Computed values

1. amorphous Si3N4 with 4.3 F and 4.3 NH per nm², etch step (*N)2SiF2 + CHF3(g) → (*N)SiF3 + *N(CHF2) (CHF3 breaking the Si-N back bond; once the site has reacted with 1 HF), at the Si that starts bonded to F at 1.58, F at 1.58, N at 1.72 and N at 1.74 Å, whose 1.72 Å bond breaks, 1.16 nm² cell: rev-vdW-DF2//r2SCAN+rVV10 (remark: r2SCAN+rVV10 missed its lab check on barriers; its edge-sharing tetrahedra may be unusually reactive; one patch of a glass that a learned potential made; one site of one small amorphous model; the surface is metastable, as it has a lower form) activation barrier (from the adsorbed state) 2.86 eV, transition-state energy (relative to the separated reactants) 2.49 eV, reverse barrier 3.11 eV, overall barrier (largest rise from any state to a later one) 2.86 eV
2. Si(111), with one H on each top Si atom, etch step (*Si)GeH2Cl → *SiCl + GeH2(g) (GeH2 leaving), 1.15 nm² cell: HSE06-D3(BJ)//r2SCAN+rVV10 (remark: r2SCAN+rVV10 missed its lab check on barriers; the products lie above the transition state; the saddle covers only part of the step) activation barrier 1.78 eV, overall barrier (largest rise from any state to a later one, desorption included) 2.07 eV
3. hydroxylated bixbyite In2O3(111) (3.4 bridging OH nm⁻²), reaction O-H* + ZnMe2 → O-ZnMe* + CH4 (first ligand exchange), cell cross-section 1.78 nm² parallel to the surface: HSE06-D3(BJ)//r2SCAN+rVV10 (remark: r2SCAN+rVV10 missed its lab check on barriers) activation barrier (from an intermediate) 0.97 eV, transition-state energy (relative to the separated reactants) -0.27 eV, reverse barrier (from the adsorbed products) 0.85 eV, overall barrier (largest rise from any state to a later one, desorption included) 0.97 eV
4. clean Si(001)-2×1, with its top layer of Ge, reaction Bi (second layer) + Ge (top layer) → Bi (top layer) + Ge (second layer) (direct exchange between the top two layers; the two bonded atoms swap places directly, with no adatom or vacancy to help), 2.36 nm² cell: r2SCAN+rVV10 (remark: not checked against measurements) activation barrier 0.67 eV, reverse barrier 1.83 eV
5. 4H-polytype SiC, (000-1) surface with bilayer steps, remaining dangling bonds terminated by H, reaction CH3* + H* → CH4(g) (recombinative desorption) at two neighbouring atoms of a step's edge (Si-CH3 and Si-H), cell cross-section 2.62 nm² parallel to the surface: ωB97M-V//r2SCAN+rVV10 with a CCSD(T) cluster correction (remark: r2SCAN+rVV10 missed its lab check on barriers; a spin crossing wasn't calculated; a state with two lone dangling bonds may have a lower, spin-polarized form) activation barrier 3.87 eV
6. O-Ru(PhEt)(Et-chd·H)* on a-SiO2 (4.1 OH per nm²), formed by reaction of Ru(PhEt)(Et-chd) with O-H*, reaction Ru(PhEt)(Et-chd·H)* + H2 → RuH(PhEt)(Et-chd·H)* + H* (with that H on an atom that held the fragment), cell footprint 1.45 nm²: r2SCAN+rVV10 (remark: not checked against measurements; a lower path may exist; one patch of a glass that a learned potential made; other bonds change too; the precursor's own reaction is doubtful; the saddle may be that of another motion; the slab has a lower form) activation barrier (from the adsorbed state) 0.83 eV, transition-state energy (relative to the separated reactants) 0.75 eV
7. hydroxylated α-Al2O3(0001) surface (15.3 bridging OH nm⁻²), reaction O-SiMe2(NMe2)* + H2O → O-SiMe2(OH)* + HNMe2 (co-reactant's ligand exchange; following O-H* + SiMe2(NMe2)2 → O-SiMe2(NMe2)* + HNMe2; the grafted Si is bonded to one O of the surface), cell cross-section 1.37 nm² parallel to the surface: HSE06-D3(BJ)//r2SCAN+rVV10 (remark: r2SCAN+rVV10 missed its lab check on barriers) activation barrier (from the adsorbed state) 1.78 eV, transition-state energy (relative to the separated reactants) 1.15 eV, reverse barrier (from the adsorbed products) 2.04 eV
8. amorphous HfO2 surface bearing 6.7 OH groups per nm², reaction Hf(NEtMe)4 → HfC12H32N4(H)* (in which the surface's O-H bond parts, with what it took from the surface in brackets; Hf(NEtMe)4 = tetrakis(ethylmethylamido)hafnium) at a full inhibitor layer of trimethoxy(propyl)silane (bound by Si(nPr)(OMe)3 + H* → SiC5H13O2* + CH4O; 2.5 per nm²), less one molecule per cell,, cell footprint 1.19 nm²: r2SCAN+rVV10 (remark: not checked against measurements; crowded by its periodic images; one patch of a glass that a learned potential made) activation barrier (from the adsorbed state) 0.35 eV
9. clean (100)-oriented TiN surface, reaction HfCp2Me2 → Hf(C5H5)2Me* + Me* (HfCp2Me2 = bis(cyclopentadienyl)dimethylhafnium), cell footprint 1.16 nm²: optB88-vdW//r2SCAN+rVV10 (remark: r2SCAN+rVV10 missed its lab check on barriers) activation barrier (from the adsorbed state) 1.07 eV, transition-state energy (relative to the separated reactants) 0.08 eV
10. hydroxylated m-ZrO2(-111), bridging OH coverage 4.5 nm⁻², reaction C5H7O2* + H* → Hacac at a full inhibitor layer of acetylacetone (enol) (bound by Hacac + OH* → C5H7O2* + H2O; 3.0 per nm²), cell footprint 1.33 nm²: ωB97M-V//r2SCAN+rVV10 (remark: r2SCAN+rVV10 missed its lab check on layers' densities and losses; a higher saddle may lie on the way; from a constrained structure, not a true saddle) activation barrier 3.04 eV
11. otherwise H-covered Ge(110), reaction SiH3* → SiH* + H2(g) (elimination from an adsorbed fragment; the group's H leaves with one of its own H atoms) at two bonded surface atoms (Ge-SiH3 and Ge-H), 1.36 nm² cell: r2SCAN+rVV10 (remark: not checked against measurements; the saddle covers only part of the step) activation barrier 2.15 eV, reverse barrier (from the adsorbed products) 0.25 eV
12. amorphous HfSiO4, reaction Hf-O + H2 → Hf-H + H-O of one molecule with one Hf-O bond, at the bond with the lowest transition state found: PBE0-D3(BJ) on r2SCAN+rVV10 geometries (remark: barely checked against measurements; a learned potential made the glass; probably about 0.2 eV too low, to judge by coupled cluster on molecules; the search is unsure in glasses with a metal; the attacked bond doesn't fully break) activation barrier (from the molecule's lowest state beside the bond) 0.98 eV
13. bare W(110) slab, reaction C6H6N* + H2 → aniline + H* at a full inhibitor layer of aniline (bound by aniline → C6H6N* + ½ H2; 2.0 per nm²), cell footprint 1.48 nm²: RPBE//r2SCAN+rVV10 (remark: r2SCAN+rVV10 missed its lab check on layers' densities and losses; a barrierless path may exist; includes a rearrangement of the surface; the adsorbed molecule has a nearly broken bond; the saddle covers only part of the step) activation barrier (from the adsorbed state) 0.19 eV
14. diamond(111), with one H on each top C atom, etch step (*C)3CH + H2O(g) → (*C)3C(OH) + H2(g) (H2O replacing H), simulation cell with a 0.88 nm² cross-section parallel to the surface: rev-vdW-DF2//r2SCAN+rVV10 (remark: r2SCAN+rVV10 missed its lab check on barriers) activation barrier (from the adsorbed state) 3.91 eV, transition-state energy (relative to the separated reactants) 3.81 eV, reverse barrier (from the adsorbed products) 3.06 eV, overall barrier (largest rise from any state to a later one, desorption included) 3.91 eV
15. bare Mo(110) slab, reaction [C6H17N2Si]* + Mo(PhEt)2 → [C6H17N2Si]Mo(PhEt)* + PhEt (Mo(PhEt)2 = bis(ethylbenzene)molybdenum) at a full inhibitor layer of bis(dimethylamino)dimethylsilane (bound by SiMe2(NMe2)2 → SiC6H17N2* + ½ H2; 2.0 per nm²), cell footprint 1.54 nm²: r2SCAN+rVV10 (remark: not checked against measurements; an unconfirmed saddle) activation barrier (from the adsorbed state) 2.54 eV
16. H-covered Si(001)-2×1, reaction GeH2(g) + H* → GeH3* (insertion in a surface bond) at a surface Ge atom next to Si, 2.36 nm² cell: ωB97M-V//r2SCAN+rVV10 with a CCSD(T) cluster correction (remark: not checked against measurements) activation barrier (from the adsorbed state) 0.29 eV, transition-state energy (relative to the separated reactants) -0.60 eV, reverse barrier 1.63 eV
17. AlN(10-10), with one NH2 on each top Al and one H on each top N, reaction N-H* + SiMe3(NMe2) → N-SiMe3* + HNMe2 (first ligand exchange), 0.93 nm² cell: r2SCAN+rVV10 (remark: this method missed its lab check on barriers) activation barrier (from the adsorbed state) 1.87 eV, transition-state energy (relative to the separated reactants) 1.27 eV, reverse barrier (from the adsorbed products) 1.91 eV, overall barrier (largest rise from any state to a later one, desorption included) 1.87 eV
18. amorphous WO3 with 4.1 OH per nm² (a model of tungsten's native oxide), reaction C4H9S* + H2O → BuSH + OH* at a full inhibitor layer of butanethiol (bound by BuSH + OH* → C4H9S* + H2O; 4.1 per nm²), 1.46 nm² cell: r2SCAN+rVV10 (remark: this method missed its lab check on layers' densities and losses; an approximate top, which may be no true saddle; one patch of a glass that a learned potential made) activation barrier (from the adsorbed state) 1.46 eV, transition-state energy (relative to the separated reactants) 0.94 eV